Calculated properties

Within ωB97M-V//r²SCAN+rVV10, CO/r-TiO2(110) (clean) (intact molecule, surface coverage 0.87 nm^-2) (remark: depends on the slab's thickness) is found to have an adsorption energy (negative if bound) of -0.52 eV. Within DFT-LDA, polar Pca2₁ Hf0.5Zr0.5O2 containing Sc on 6.25% of cation sites together with compensating O-site vacancies on 1.56% of O sites ((001) layer strained biaxially by -2%, random alloy modelled by a single Hf15Zr15Sc2O63 SQS, no domain walls, long axis as 1 and polarization direction as 3, fluorite taken as the nonpolar reference) (remark: not checked against measurements) is found to have an elastic tensor component C44 of 85 GPa, an elastic tensor component C55 of 97 GPa and an elastic tensor component C66 of 138 GPa. Within PBEsol + Boltzmann transport with a constant mean free path, pyrite-type SiP2 (space group Pa-3) (r2SCAN lattice parameters and atomic positions) (remark: not checked against measurements) is found to have a three-axis average of the transverse orbital MR at a field-mean free path product of 100 T nm of 1.2 %, a three-axis average of the transverse orbital MR at a field-mean free path product of 1000 T nm of 69 %, a longitudinal orbital magnetoresistance Δρ/ρ at Bℓ = 100 T nm, averaged over three axes of 0.34 % and a longitudinal orbital magnetoresistance Δρ/ρ at Bℓ = 1000 T nm, averaged over three axes of 5.3 %. Within r2SCAN meta-GGA, an In atom (bonded to 6 O; to 5 O without the defect; 3.09 Å from the defect) at an O vacancy (charge 0; the missing O was bonded to 3 In and 1 Zn; nearest metals Zn at 1.7 Å, In at 1.8 Å, In at 2.6 Å, In at 3.1 Å and In at 3.3 Å) in amorphous InGaZnO4 generated with a cooling rate of 3 K/ps (remark: such values missed their lab check, which had only other elements; a learned potential made the glass) is found to have a ¹¹⁵In NQCC (C_Q) of 273 MHz and an electric-field-gradient (EFG) asymmetry η of 0.70. Zn on Ce's site in ceria (CeO2) (space group Fm-3m) (with the pure elements as reservoirs) was studied in HSE06 hybrid DFT (remark: a hybrid suits this metal reservoir poorly; not checked against measurements), where its formation energy at the VBM for charge state 0 equals 10.74 eV and its formation energy at the VBM for charge state -2 equals 14.32 eV. Y/Ta co-doped tetragonal Hf0.5Zr0.5O2 (P42/nmc) with 6.25% Y and 6.25% Ta on the cation sites (epitaxial constraint: polar phase (001), biaxial strain -2%, orientation of lowest energy for this phase, 1 SQS, Hf14Zr14Y2Ta2O64) was studied in r²SCAN+rVV10, where its cell volume normalized per cation site equals 33.19 Å³ and its σ_∥ (mean in-plane stress, tensile positive) equals -3.5 GPa. the aqueous etch step in which HF and H3O⁺ together break the Si-O bond of the Ti-silicate cluster Si(OH)3-OTi(OH)3 (associative reaction path, 1 M etchant as a preformed complex, 3 added explicit waters) was studied in PBE0-D3(BJ)/SMD//B3LYP-D4 (remark: this method missed its lab check; the metal has fewer neighbors than in many solids, so may react far more easily than its film; the metal may hold too few waters; forms with a further bridge, which can be much lower, were left out), where its Gibbs free energy of activation ΔG‡ at 25 °C for the greatest climb from the reactants or any previously reached minimum equals 42.5 kJ mol⁻¹ and its log10 of the Eyring rate constant per bond (s⁻¹) at 25 °C and 1 M preassociated etchant equals 5.3. Within r²SCAN+rVV10, vacancy-compensated Y-doped Hf0.5Zr0.5O2 in the antipolar Pbca structure, 6.25% Y on cation sites, 1.56% V_O on O sites (no applied stress, one SQS realization with cell contents Hf15Zr15Y2O63) (remark: not checked against measurements) is found to have a total energy relative to the ferroelectric orthorhombic phase (Pca21) of -12.6 meV per formula unit. Within r²SCAN-D4//ωB97X-D3(BJ), the gas-phase dissociative electron attachment e⁻ + Si(OMe)3(StBu) → Si(OMe)3 + StBu⁻ (remark: not checked against measurements) is found to have a thermochemical reaction threshold ΔE(0 K) of 1.89 eV. the reaction Ir(cod)(Cp)* + O* → Ir(cyclo[CCH2CH2CHCHCH2CH2CH])(Cp)* + OH* on Ir(111) (cod: 1,5-cyclooctadiene) was studied in r²SCAN+rVV10//rev-vdW-DF2 (remark: this method puts whole depositions too far uphill), where its reaction energy E_rxn, non-interacting separate adsorbates equals -2.71 eV. the Al3Zr (103) surface (space group I4/mmm) (outer planes as cut: Al/Zr/Al/Al at depths of 0.0/0.5/0.8/1.2 Å, axes: 4.0 × 4.0 × 17.3 Å) was studied in rev-vdW-DF2 (remark: not checked against measurements), where its WF equals 4.36 eV. When Al3Zr (phase not stated) is measured, the work function is 3.31 eV (1400 K, approximate). Within PBE0-D3(BJ), gaseous NbCl5(SMe2) is found to have a dipole moment μ of 4.55 D, a highest occupied molecular orbital (HOMO) energy of -8.05 eV, a calculated HOMO/LUMO gap, ΔE_H-L of 4.26 eV, a ZPE of 222.5 kJ mol⁻¹, an absolute entropy at 298 K (standard state) of 515 J/(mol K) and a harmonic ν̃ of the most intense IR band of 386 cm-1.